Crystal  Space group  Method  Result
tetragonal AsCa$_2$  #139  HSE06 with spin-orbit coupling  band gap by HSE06 with spin-orbit coupling 0.41 eV; inversion energy by HSE06 (negative if inverted) 0.43 eV; topological band gap by HSE06 0.00 eV
SrAuN  F-43m  HSE06 with spin-orbit coupling  band gap by HSE06 with spin-orbit coupling 0.24 eV; inversion energy by HSE06 (negative if inverted) -1.98 eV; topological band gap by HSE06 0.24 eV
rhombohedral Mg$_2$PbXe  #166  HSE06 with spin-orbit coupling  band gap by HSE06 with spin-orbit coupling 0.00 eV; inversion energy by HSE06 (negative if inverted) 0.01 eV; topological band gap by HSE06 0.00 eV
trigonal Bi$_4$SnTe$_4$  #164  HSE06 with spin-orbit coupling  band gap by HSE06 with spin-orbit coupling 0.11 eV; topological band gap by HSE06 0.00 eV